## monoclinic HfO₂, C_O–La_Hf complex, 4-coordinate O site, mean O–Hf bond length 2.20 Å, spin-only moments 0 μB (charge -1) and 1 μB (charge -2), charge -2 in a higher-lying local minimum
DFT-r2SCAN results
remark: a lower electronic state was found; from an extrapolated curve; such values missed their lab check
relaxation energy (charge -2, from the geometry of charge -1): 2.53 eV
Huang Rhys factor (charge -2, from the geometry of charge -1): 88